Computed values

Within LAK on r²SCAN geometries, a Zn atom (bonded to 4 O at 1.92 to 1.98 Å) in amorphous InGaZnO4 of low density (5.53 g/cm³) (defect-free, quenched sample 2) (remark: such values missed their lab check; a learned potential made the glass) is found to have a ⁶⁷Zn NMR quadrupolar coupling parameter C_Q of -5.4 MHz.